Calculated properties

r²SCAN gives La8CuAu2 [C2/m, No. 12] an atomic volume of 30.6 Å3/atom.
r²SCAN gives Y3Au2Zn9 [Immm, No. 71] an atomic volume of 17.8 Å3/atom.
r²SCAN predicts that Sc2MgMn [P4/mmm, No. 123] has an atomic volume of 21.4 Å3/atom.
r²SCAN predicts that La2Co3Sn5 [Ibam, No. 72] has an atomic volume of 22.0 Å3/atom.